Relaxed structures from a DFT study of these cases:
- MoO2Br2 adsorbed on a full inhibitor layer of butanethiol (bound by BuSH → C4H9S* + ½ H2; 6.1 per nm²) on bare W(110)
- the reaction MoO2Br2 → MoO2Br* + Br* at a full inhibitor layer of butanethiol (bound by BuSH → C4H9S* + ½ H2; 6.1 per nm²) on bare W(110)
- the reaction [C4H9S]* + MoO2Br2 → Br* + [C4H9S]MoO2Br at a full inhibitor layer of butanethiol (bound by BuSH → C4H9S* + ½ H2; 6.1 per nm²) on bare W(110)
- MoO2Br2 adsorbed on a full inhibitor layer of butanethiol (bound by BuSH → C4H9S* + ½ H2; 6.1 per nm²), less one molecule per cell, on bare W(110)
- the reaction [C4H9S]* + MoO2Br2 → Br* + [C4H9S]MoO2Br* at a full inhibitor layer of butanethiol (bound by BuSH → C4H9S* + ½ H2; 6.1 per nm²), less one molecule per cell, on bare W(110)
- the reaction MoO2Br2 → MoO2Br2* (between the inhibitors) at a full inhibitor layer of butanethiol (bound by BuSH → C4H9S* + ½ H2; 6.1 per nm²), less one molecule per cell, on bare W(110)

They can include metastable forms and reference structures, such as a clean host or a free molecule. Learned potentials proposed many of the starting structures, and made any amorphous part.

A slab (BrC32H72S8W84), relaxed in r2SCAN+rVV10 with the first 42 atoms held:
197
Lattice="12.9382 0 0 -5.9863 11.47 0 0 0 32.5" pbc="T T F"
W 3.862 0.273 6
W 11.586 0.819 6
W 6.373 1.365 6
W 1.159 1.912 6
W 8.883 2.458 6
W 3.669 3.004 6
W -1.545 3.55 6
W 6.179 4.096 6
W 0.965 4.643 6
W 8.69 5.189 6
W 3.476 5.735 6
W -1.738 6.281 6
W 5.986 6.827 6
W 0.772 7.374 6
W 8.497 7.92 6
W 3.283 8.466 6
W -1.931 9.012 6
W 5.793 9.558 6
W 0.579 10.104 6
W -4.635 10.651 6
W 3.09 11.197 6
W 0 0 8.235
W 7.724 0.546 8.235
W 2.51 1.092 8.235
W 10.235 1.639 8.235
W 5.021 2.185 8.235
W -0.193 2.731 8.235
W 7.531 3.277 8.235
W 2.317 3.823 8.235
W 10.042 4.37 8.235
W 4.828 4.916 8.235
W -0.386 5.462 8.235
W 7.338 6.008 8.235
W 2.124 6.554 8.235
W -3.09 7.101 8.235
W 4.635 7.647 8.235
W -0.579 8.193 8.235
W 7.145 8.739 8.235
W 1.931 9.285 8.235
W -3.283 9.832 8.235
W 4.441 10.378 8.235
W -0.772 10.924 8.235
W 3.685 3.002 10.448
W 8.701 5.187 10.449
W -4.625 10.643 10.447
W 3.859 0.281 10.463
W 11.58 0.815 10.486
W 6.371 1.368 10.467
W 1.156 1.896 10.484
W 8.868 2.469 10.451
W -1.545 3.554 10.501
W 6.168 4.106 10.459
W 0.97 4.632 10.478
W 3.484 5.746 10.492
W -1.741 6.29 10.451
W 5.995 6.821 10.457
W 0.77 7.377 10.502
W 8.488 7.923 10.451
W 3.278 8.458 10.485
W -1.921 9.008 10.457
W 5.797 9.56 10.499
W 0.573 10.116 10.459
W 3.084 11.198 10.503
W 7.723 0.557 12.63
W 2.539 1.115 12.618
W -0.233 2.706 12.635
W 7.523 3.272 12.62
W 2.322 3.799 12.646
W 10.038 4.383 12.626
W 7.355 6.006 12.622
W 2.114 6.5 12.632
W -3.102 7.101 12.629
W -0.581 8.199 12.627
W 7.147 8.737 12.629
W -3.283 9.813 12.624
W 4.437 10.354 12.616
W -0.785 10.93 12.639
W 5.001 2.186 12.66
W 4.84 4.886 12.66
W 10.185 1.646 12.766
W -0.416 5.457 12.775
W 4.659 7.622 12.764
W 1.892 9.289 12.794
W -5.952 11.442 12.773
S 0.725 4.044 14.435
S 11.289 0.344 14.48
S 9.046 3.142 14.522
S -1.576 6.876 14.514
S 6.456 7.245 14.514
S 2.922 7.838 14.456
S 0.782 10.694 14.519
S -4.13 11.09 14.498
Br 5.007 3.528 15.035
H 7.725 1.198 15.629
H 8.943 5.229 15.719
H 8.275 8.248 15.725
H -1.579 8.957 15.715
H 3.757 0.337 15.752
H 2.45 1.521 15.906
C -1.105 7.998 15.946
H -0.021 8.128 15.907
H 6.778 9.175 15.949
C 7.515 0.178 15.957
C 2.688 0.456 15.953
C 9.426 4.279 15.964
H 10.507 4.433 15.958
C 7.21 8.17 15.967
C 11.732 1.135 16.123
H -0.125 1.271 16.069
H 11.247 2.112 16.09
H 0.853 5.67 16.141
H 2.479 11.13 16.121
C 0.581 4.612 16.197
C 3.538 7.91 16.2
H 4.284 8.711 16.183
H 4.053 6.952 16.314
H -0.484 4.539 16.428
H 2.484 3.913 16.91
H 5.815 0.89 17.044
H 1.994 9.087 17.134
C 6.608 0.143 17.171
H 1.146 2.813 17.232
H 7.84 3.606 17.24
C 1.43 3.871 17.206
H 7.372 6.437 17.226
H -2.658 7.21 17.196
H 1.737 7.353 17.24
H -3.578 10.187 17.171
H 0.123 10.637 17.241
C -3.732 11.27 17.246
H 10.224 0.149 17.291
C 11.305 0.325 17.325
H 9.302 2.639 17.335
C 8.935 3.67 17.26
C -1.581 7.407 17.256
C 6.956 7.45 17.277
C 2.507 8.131 17.284
H 5.797 10.808 17.301
H -1.103 6.435 17.42
H 5.88 7.327 17.432
H -4.81 11.408 17.391
H 4.071 0.102 18.337
H -1.828 9.254 18.333
C 3.013 0.347 18.449
H 2.958 1.44 18.442
H 7.92 1.355 18.374
H 9.068 5.493 18.402
H -4.305 8.258 18.361
C -1.282 8.312 18.447
H -0.22 8.576 18.436
C 7.379 0.409 18.462
C 9.394 4.452 18.488
H 10.491 4.486 18.503
H 1.486 5.553 18.541
C 7.544 8.2 18.469
H 7.191 9.238 18.451
C 11.659 1.037 18.631
H 11.171 2.018 18.646
C 1.238 4.487 18.593
H 2.159 11.102 18.575
H -0.202 1.237 18.655
C 3.186 8.105 18.655
H 3.958 8.885 18.682
H 3.716 7.151 18.765
H 0.175 4.436 18.862
H 3.134 3.833 19.417
H 5.771 1.262 19.639
C 6.496 0.447 19.702
C 2.073 3.824 19.679
H 1.776 2.783 19.827
H 7.784 3.82 19.796
C 8.877 3.854 19.79
H -2.691 7.405 19.831
H 1.478 7.495 19.85
C 7.185 7.563 19.804
C -1.629 7.661 19.78
C 2.228 8.289 19.824
H 1.697 9.241 19.758
H -3.417 10.185 19.812
H -0.054 10.986 19.817
C -3.488 11.276 19.776
H 1.447 0.066 19.929
H 10.174 0.054 19.868
C 11.252 0.235 19.86
H 9.236 2.83 19.923
H 7.525 6.525 19.852
H -1.063 6.735 19.918
H 5.764 10.731 19.874
H 6.102 7.56 19.954
H 3.067 0.205 20.619
H 7.088 0.594 20.608
H 1.959 4.34 20.634
H 7.636 8.102 20.64
H -1.403 8.32 20.621
H 9.2 4.436 20.656
H 11.512 0.756 20.783
H 2.763 8.272 20.777

A molecule (BrC4H9MoO2S), relaxed in r2SCAN+rVV10:
18
BrC4H9MoO2S
C 1.136 -1.362 2.212
C 1.034 -0.134 1.318
C -0.356 0.024 0.716
C -0.52 1.259 -0.151
S 0.572 1.244 -1.644
H 0.427 -1.304 3.041
H 0.915 -2.272 1.651
H 2.135 -1.465 2.635
H 1.772 -0.203 0.513
H 1.284 0.766 1.891
H -0.622 -0.864 0.135
H -1.096 0.098 1.522
H -0.222 2.166 0.38
H -1.553 1.394 -0.472
Mo -0.858 0.237 -3.122
O 0.081 -0.384 -4.373
O -1.641 -1.015 -2.303
Br -2.488 1.816 -3.949

A slab (Br2C32H72MoO2S8W84), relaxed in r2SCAN+rVV10 with the first 42 atoms held:
201
Lattice="12.9382 0 0 -5.9863 11.47 0 0 0 30" pbc="T T F"
W 3.862 0.273 6
W 11.586 0.819 6
W 6.373 1.365 6
W 1.159 1.912 6
W 8.883 2.458 6
W 3.669 3.004 6
W -1.545 3.55 6
W 6.179 4.096 6
W 0.965 4.643 6
W 8.69 5.189 6
W 3.476 5.735 6
W -1.738 6.281 6
W 5.986 6.827 6
W 0.772 7.374 6
W 8.497 7.92 6
W 3.283 8.466 6
W -1.931 9.012 6
W 5.793 9.558 6
W 0.579 10.104 6
W -4.635 10.651 6
W 3.09 11.197 6
W 0 0 8.235
W 7.724 0.546 8.235
W 2.51 1.092 8.235
W 10.235 1.639 8.235
W 5.021 2.185 8.235
W -0.193 2.731 8.235
W 7.531 3.277 8.235
W 2.317 3.823 8.235
W 10.042 4.37 8.235
W 4.828 4.916 8.235
W -0.386 5.462 8.235
W 7.338 6.008 8.235
W 2.124 6.554 8.235
W -3.09 7.101 8.235
W 4.635 7.647 8.235
W -0.579 8.193 8.235
W 7.145 8.739 8.235
W 1.931 9.285 8.235
W -3.283 9.832 8.235
W 4.441 10.378 8.235
W -0.772 10.924 8.235
W 3.858 0.276 10.453
W 11.584 0.815 10.485
W 6.376 1.356 10.459
W 1.166 1.913 10.493
W 8.88 2.467 10.461
W 3.683 3.002 10.457
W -1.548 3.557 10.493
W 6.17 4.103 10.458
W 0.957 4.628 10.48
W 8.694 5.186 10.452
W 3.463 5.726 10.498
W -1.746 6.293 10.456
W 5.982 6.826 10.465
W 0.771 7.359 10.498
W 8.486 7.919 10.458
W 3.278 8.457 10.45
W -1.921 9.007 10.458
W 5.801 9.568 10.487
W 0.58 10.1 10.465
W -4.626 10.653 10.46
W 3.095 11.208 10.488
W 7.709 0.549 12.619
W 2.517 1.084 12.621
W 5.02 2.171 12.645
W -0.22 2.688 12.613
W 7.512 3.269 12.635
W 10.031 4.371 12.622
W 4.83 4.931 12.649
W 7.339 5.996 12.648
W 2.164 6.619 12.616
W -3.103 7.093 12.642
W -0.567 8.201 12.648
W 7.154 8.727 12.617
W -3.282 9.811 12.635
W 4.404 10.316 12.618
W -0.783 10.919 12.648
W 4.632 7.623 12.691
W 1.911 9.272 12.691
W 10.206 1.637 12.78
W 2.346 3.795 12.778
W -0.423 5.473 12.775
W 6.963 11.444 12.778
S 0.596 4.033 14.417
S 11.174 0.138 14.46
S 9.047 3.127 14.528
S 4.123 3.484 14.514
S -1.531 6.899 14.508
S 6.372 7.26 14.49
S 0.787 10.644 14.488
S -4.112 11.108 14.529
H 6.581 1.212 15.737
H 8.284 8.051 15.703
H 3.781 0.384 15.778
H 8.845 5.159 15.787
H 8.202 0.519 15.929
H 5.775 4.567 15.877
C 7.216 8.109 15.937
H -1.341 8.873 15.86
H 6.915 9.159 15.914
C 7.133 0.292 15.953
C 2.711 0.441 15.998
H 2.416 1.494 16
C 9.381 4.229 16.003
H 10.453 4.442 16.007
C -1.024 7.842 16.043
H 4.678 9.085 15.998
H 3.191 9.977 16.023
C 4.712 4.377 16.054
H 4.179 5.332 16.072
H 0.069 7.808 16.07
C 0.625 4.099 16.263
C 4.943 11.203 16.255
H 0.395 1.979 16.536
H -1.113 2.862 16.526
H 1.678 4.158 16.543
H 0.15 5.046 16.528
C 4.176 9.921 16.495
H 10.422 0.607 16.673
H 5.953 11.166 16.673
C -0.077 2.906 16.882
H -2.754 7.21 17.142
H 4.918 2.546 17.152
H 7.836 3.365 17.216
H 7.183 6.385 17.216
C 6.852 7.43 17.24
H -3.341 10.146 17.214
H -0.356 10.903 17.221
C 0.723 11.099 17.246
C 4.47 3.538 17.291
C 8.916 3.55 17.275
C -1.666 7.247 17.278
H 5.763 7.399 17.347
H 1.205 10.12 17.334
H -4.762 11.16 17.35
C -3.668 11.191 17.271
H 9.385 2.561 17.353
H 3.396 3.374 17.428
H -1.341 6.208 17.405
H 3.758 7.496 17.83
H 2.257 8.399 17.941
C 4.043 9.65 17.991
C 3.289 8.366 18.297
H 3.982 0.44 18.431
H 6.546 1.441 18.395
C -0.041 2.981 18.406
H 6.113 4.324 18.437
H 8.796 5.356 18.441
C 7.459 8.139 18.447
H 8.55 8.124 18.365
H -1.676 9.062 18.432
H 7.178 9.198 18.42
H 5.041 9.605 18.44
C 2.891 0.386 18.519
C 7.053 0.473 18.469
H 8.125 0.704 18.455
C 9.246 4.361 18.524
C -1.319 8.031 18.54
H 3.538 10.495 18.473
H 2.545 1.423 18.558
C 5.032 4.183 18.555
H 10.327 4.526 18.563
H -0.232 8.096 18.643
H 0.998 3.036 18.746
H -0.495 3.923 18.735
H 4.601 5.182 18.677
H -0.286 0.858 18.78
H 11.138 1.762 18.77
O 1.951 5.565 19.05
C -0.749 1.807 19.066
H 3.26 8.192 19.374
H 5.107 2.325 19.685
H -2.993 7.333 19.746
C 4.741 3.348 19.795
H 7.705 3.535 19.819
C 8.787 3.689 19.812
H 7.289 6.467 19.826
C -1.903 7.402 19.797
C 7.015 7.525 19.766
H -3.117 10.108 19.813
H -0.366 11.037 19.827
C -3.478 11.139 19.807
C 0.705 11.251 19.776
H 9.259 2.711 19.934
H -1.517 6.388 19.94
H 5.93 7.582 19.879
H 1.227 10.296 19.878
H -4.563 11.109 19.931
H 3.664 3.295 19.978
H -0.709 1.886 20.153
H 6.947 0.399 20.638
H 7.468 8.035 20.619
H 2.927 0.176 20.678
H 5.201 3.779 20.684
H 9.047 4.292 20.684
Mo 1.75 6.091 20.661
H -1.634 7.974 20.685
O 0.994 7.604 20.764
Br 3.869 6.224 21.849
Br 0.463 4.413 21.867

A slab (Br2C32H72MoO2S8W84), relaxed in r2SCAN+rVV10 with the first 42 atoms held:
201
Lattice="12.9382 0 0 -5.9863 11.47 0 0 0 30" pbc="T T F"
W 3.862 0.273 6
W 11.586 0.819 6
W 6.373 1.365 6
W 1.159 1.912 6
W 8.883 2.458 6
W 3.669 3.004 6
W -1.545 3.55 6
W 6.179 4.096 6
W 0.965 4.643 6
W 8.69 5.189 6
W 3.476 5.735 6
W -1.738 6.281 6
W 5.986 6.827 6
W 0.772 7.374 6
W 8.497 7.92 6
W 3.283 8.466 6
W -1.931 9.012 6
W 5.793 9.558 6
W 0.579 10.104 6
W -4.635 10.651 6
W 3.09 11.197 6
W 0 0 8.235
W 7.724 0.546 8.235
W 2.51 1.092 8.235
W 10.235 1.639 8.235
W 5.021 2.185 8.235
W -0.193 2.731 8.235
W 7.531 3.277 8.235
W 2.317 3.823 8.235
W 10.042 4.37 8.235
W 4.828 4.916 8.235
W -0.386 5.462 8.235
W 7.338 6.008 8.235
W 2.124 6.554 8.235
W -3.09 7.101 8.235
W 4.635 7.647 8.235
W -0.579 8.193 8.235
W 7.145 8.739 8.235
W 1.931 9.285 8.235
W -3.283 9.832 8.235
W 4.441 10.378 8.235
W -0.772 10.924 8.235
W 3.276 8.457 10.447
W 3.857 0.275 10.454
W 11.584 0.812 10.482
W 6.376 1.357 10.458
W 1.167 1.913 10.489
W 8.882 2.466 10.464
W 3.682 3.005 10.462
W -1.548 3.558 10.49
W 6.17 4.101 10.46
W 0.957 4.628 10.482
W 8.695 5.186 10.454
W 3.463 5.726 10.497
W -1.743 6.293 10.463
W 5.983 6.826 10.463
W 0.77 7.358 10.498
W 8.488 7.918 10.459
W -1.922 9.006 10.461
W 5.801 9.565 10.483
W 0.579 10.1 10.465
W -4.627 10.654 10.464
W 3.094 11.208 10.484
W 7.71 0.555 12.614
W 2.515 1.084 12.62
W 5.017 2.172 12.649
W -0.224 2.681 12.609
W 7.513 3.269 12.641
W 10.031 4.372 12.62
W 4.825 4.93 12.644
W 7.34 5.996 12.645
W 2.162 6.617 12.614
W 7.16 8.732 12.612
W -3.283 9.812 12.643
W 4.407 10.321 12.61
W -0.785 10.919 12.646
W -3.099 7.093 12.652
W 4.633 7.624 12.684
W -0.567 8.196 12.651
W 1.91 9.275 12.685
W 10.211 1.632 12.779
W 2.33 3.802 12.783
W -0.412 5.464 12.786
W 6.956 11.446 12.774
S 0.561 3.976 14.442
S 11.159 0.112 14.483
S 9.066 3.128 14.535
S 4.134 3.482 14.523
S -1.525 6.903 14.53
S 6.367 7.274 14.475
S 0.793 10.66 14.482
S -4.105 11.12 14.548
H 3.826 0.487 15.694
H 6.654 1.262 15.688
H 5.889 4.582 15.746
H 8.242 8.13 15.703
H 8.916 5.185 15.767
H -1.209 8.943 15.774
H 4.568 8.947 15.823
H 3.089 9.845 15.809
C 7.172 0.328 15.925
H 8.247 0.514 15.897
H 2.439 1.563 15.933
C 7.169 8.167 15.916
H 6.845 9.209 15.864
C 2.764 0.52 15.956
C 9.45 4.255 15.983
C 4.832 4.427 15.985
H 10.523 4.459 15.951
H 4.32 5.393 15.985
C -0.981 7.902 16.025
H 0.104 7.777 16.069
C 4.822 11.039 16.233
H -1.243 2.536 16.333
C 0.463 3.847 16.287
C 4.039 9.751 16.343
H 0.293 1.701 16.378
H 1.494 3.912 16.641
H -0.06 4.751 16.611
H 10.283 0.417 16.679
H 5.807 10.972 16.7
C -0.235 2.582 16.759
H 5.082 2.661 17.174
H 7.95 3.369 17.235
H 7.198 6.485 17.242
C 6.797 7.504 17.224
H -2.766 7.567 17.167
H -0.357 11.07 17.218
C 0.733 11.178 17.229
C 9.02 3.606 17.282
C 4.628 3.655 17.27
C -1.682 7.45 17.29
H 5.71 7.403 17.295
H 1.137 10.164 17.319
H -3.135 10.3 17.283
C -3.535 11.322 17.28
H 9.538 2.646 17.4
H 3.558 3.497 17.441
H 3.535 7.233 17.385
H 2.031 8.135 17.398
H -4.621 11.221 17.393
H -1.506 6.383 17.462
C 3.784 9.354 17.794
C 3.006 8.049 17.886
H 4.093 0.749 18.35
C -0.288 2.578 18.287
H 6.279 4.563 18.32
H 8.402 8.385 18.346
H -1.262 9.311 18.294
H 4.736 9.258 18.326
H 3.237 10.151 18.308
C 7.144 0.532 18.441
H 8.231 0.68 18.414
H 6.71 1.535 18.368
H 2.61 1.663 18.423
H 8.771 5.434 18.394
C 7.316 8.285 18.427
H 6.922 9.308 18.389
C 3.009 0.644 18.461
C 5.209 4.383 18.479
C 9.31 4.485 18.496
H 10.372 4.746 18.516
C -1.205 8.238 18.512
H 12.54 0.431 18.643
H 10.971 1.238 18.645
H -0.828 3.467 18.62
H 4.736 5.367 18.558
H 0.731 2.694 18.672
H -0.142 8.023 18.679
C 12.021 1.349 18.926
H 2.839 7.749 18.921
O 2.003 5.13 18.983
H -3.037 8.249 19.679
C 2.686 0.019 19.81
H 5.503 2.646 19.758
H 7.879 3.549 19.839
C 4.991 3.612 19.773
C 8.94 3.81 19.81
H 7.353 6.625 19.825
C 6.943 7.636 19.752
C -1.998 7.928 19.774
H -0.324 11.227 19.828
C 0.76 11.351 19.759
H 9.515 2.891 19.948
H 3.929 3.417 19.929
H 5.858 7.558 19.858
H 1.209 10.358 19.858
H -2.877 10.487 19.892
H 12.063 1.43 20.015
H -1.993 6.86 19.988
H -4.381 11.408 19.957
O -0.576 5.171 20.151
Mo 1.1 5.223 20.426
H 7.067 0.481 20.612
H 3.083 0.623 20.627
H 5.357 4.17 20.637
H 7.322 8.21 20.599
H -1.57 8.441 20.638
H 9.154 4.461 20.659
Br 1.662 7.266 21.621
Br 1.701 3.393 21.913

A slab (Br2C32H72MoO2S8W84, net moment 0.6 μB), relaxed in r2SCAN+rVV10 with the first 42 atoms held:
201
Lattice="12.9382 0 0 -5.9863 11.47 0 0 0 30" pbc="T T F"
W 3.862 0.273 6
W 11.586 0.819 6
W 6.373 1.365 6
W 1.159 1.912 6
W 8.883 2.458 6
W 3.669 3.004 6
W -1.545 3.55 6
W 6.179 4.096 6
W 0.965 4.643 6
W 8.69 5.189 6
W 3.476 5.735 6
W -1.738 6.281 6
W 5.986 6.827 6
W 0.772 7.374 6
W 8.497 7.92 6
W 3.283 8.466 6
W -1.931 9.012 6
W 5.793 9.558 6
W 0.579 10.104 6
W -4.635 10.651 6
W 3.09 11.197 6
W 0 0 8.235
W 7.724 0.546 8.235
W 2.51 1.092 8.235
W 10.235 1.639 8.235
W 5.021 2.185 8.235
W -0.193 2.731 8.235
W 7.531 3.277 8.235
W 2.317 3.823 8.235
W 10.042 4.37 8.235
W 4.828 4.916 8.235
W -0.386 5.462 8.235
W 7.338 6.008 8.235
W 2.124 6.554 8.235
W -3.09 7.101 8.235
W 4.635 7.647 8.235
W -0.579 8.193 8.235
W 7.145 8.739 8.235
W 1.931 9.285 8.235
W -3.283 9.832 8.235
W 4.441 10.378 8.235
W -0.772 10.924 8.235
W 3.858 0.276 10.452
W 11.584 0.814 10.484
W 6.376 1.356 10.459
W 1.166 1.913 10.493
W 8.88 2.467 10.461
W 3.684 3.003 10.457
W -1.547 3.557 10.493
W 6.17 4.103 10.458
W 0.956 4.627 10.479
W 8.694 5.186 10.452
W 3.463 5.727 10.498
W -1.746 6.293 10.456
W 5.982 6.826 10.465
W 0.771 7.358 10.498
W 8.486 7.919 10.458
W 3.278 8.457 10.45
W -1.921 9.007 10.458
W 5.8 9.568 10.488
W 0.58 10.1 10.465
W -4.625 10.653 10.461
W 3.094 11.208 10.488
W 7.71 0.549 12.619
W 2.517 1.084 12.621
W 5.019 2.171 12.645
W -0.22 2.688 12.614
W 7.512 3.269 12.636
W 10.03 4.371 12.622
W 4.83 4.931 12.649
W 7.339 5.996 12.648
W 2.163 6.619 12.616
W -3.103 7.093 12.642
W -0.567 8.2 12.648
W 7.154 8.728 12.618
W -3.282 9.811 12.636
W 4.404 10.315 12.619
W -0.783 10.919 12.648
W 4.633 7.623 12.691
W 1.911 9.272 12.691
W 10.207 1.636 12.779
W 2.345 3.795 12.779
W -0.424 5.472 12.775
W 6.963 11.444 12.777
S 0.596 4.034 14.418
S 11.175 0.139 14.459
S 9.049 3.127 14.528
S 4.124 3.486 14.514
S -1.531 6.9 14.507
S 6.374 7.262 14.489
S 0.788 10.645 14.487
S -4.113 11.111 14.528
H 6.58 1.21 15.739
H 8.284 8.051 15.702
H 3.78 0.383 15.78
H 8.846 5.156 15.79
H 8.202 0.517 15.93
H 5.773 4.567 15.88
C 7.217 8.109 15.937
H -1.342 8.871 15.861
H 6.916 9.159 15.915
C 7.134 0.29 15.954
C 2.709 0.441 15.999
H 2.414 1.493 16.001
C 9.381 4.227 16.005
H 10.453 4.439 16.008
C -1.025 7.84 16.045
H 4.681 9.086 15.999
H 3.193 9.978 16.025
C 4.71 4.376 16.057
H 4.175 5.329 16.075
H 0.068 7.805 16.073
C 0.623 4.096 16.265
C 4.945 11.205 16.254
H 0.393 1.976 16.534
H -1.115 2.859 16.525
H 1.676 4.155 16.546
H 0.149 5.042 16.53
C 4.179 9.922 16.496
H 10.423 0.608 16.672
H 5.955 11.169 16.672
C -0.079 2.902 16.881
H -2.757 7.206 17.141
H 4.915 2.543 17.152
H 7.836 3.362 17.217
H 7.184 6.384 17.216
C 6.853 7.43 17.24
H -3.344 10.144 17.214
H -0.355 10.9 17.222
C 0.724 11.096 17.246
C 4.468 3.535 17.293
C 8.916 3.546 17.276
C -1.669 7.245 17.279
H 5.764 7.398 17.348
H 1.206 10.117 17.334
C -3.67 11.19 17.272
H 9.386 2.558 17.355
H 3.394 3.373 17.431
H -1.343 6.206 17.406
H -4.764 11.16 17.351
H 3.76 7.497 17.832
H 2.261 8.401 17.945
C 4.047 9.652 17.992
C 3.295 8.368 18.299
H 3.981 0.437 18.432
H 6.547 1.438 18.396
C -0.044 2.977 18.405
H 6.113 4.32 18.437
H 8.795 5.353 18.442
C 7.459 8.139 18.447
H 8.551 8.124 18.365
H -1.682 9.061 18.431
H 7.179 9.198 18.419
H 5.045 9.607 18.441
C 2.89 0.384 18.519
C 7.055 0.47 18.47
H 8.126 0.7 18.455
C 9.246 4.358 18.526
C -1.324 8.03 18.54
H 3.543 10.497 18.474
H 2.545 1.422 18.56
C 5.032 4.179 18.557
H 10.327 4.524 18.565
H -0.237 8.096 18.644
H 0.994 3.033 18.746
H -0.497 3.918 18.736
H 4.6 5.177 18.681
H -0.289 0.854 18.779
H 11.135 1.758 18.768
O 1.957 5.549 18.99
C -0.751 1.803 19.064
H 3.268 8.194 19.375
H 5.108 2.319 19.684
H -2.996 7.33 19.747
C 4.741 3.342 19.795
H 7.706 3.531 19.82
C 8.787 3.685 19.813
H 7.29 6.468 19.827
C -1.907 7.399 19.797
C 7.015 7.524 19.766
H -3.12 10.106 19.813
H -0.364 11.033 19.827
C -3.48 11.138 19.807
C 0.707 11.246 19.776
H 9.26 2.708 19.935
H -1.519 6.387 19.939
H 5.93 7.58 19.88
H 1.228 10.291 19.877
H -4.565 11.109 19.933
H 3.664 3.29 19.978
H -0.712 1.883 20.151
H 6.949 0.394 20.639
Mo 1.746 6.094 20.602
H 7.467 8.035 20.619
H 2.926 0.174 20.678
H 5.2 3.774 20.685
H 9.047 4.288 20.685
O 0.989 7.61 20.727
H -1.635 7.971 20.684
Br 0.483 4.399 21.832
Br 3.86 6.208 21.824
